Crystal  Space group  Method  Calculated energy gap [eV]
beryllium germanide Be₂Ge  No. 225  HSE  0.0